Computed values

Sc5AsSe5(100) slab [C2/m], 11.4 Å film by HSE12s → density of states within about 0.2 eV of the Fermi level 0.438 states/eV per atom